Computed values

We ran r²SCAN+rVV10 on a Ba_Pb center in rock salt lead(II) sulfide and found that its Bader charge of the Ba atom (defect charge 0) is 1.43 e.